## monoclinic BeAlSiPN2 (Cc, #9)
r2SCAN+D3(BJ) results
remark: doubtful: it includes the strain energy of another functional's geometry
mixing enthalpy with respect to Cc BeAlSiN3 and Cc BeAlSiP3: 216.6 meV atom⁻¹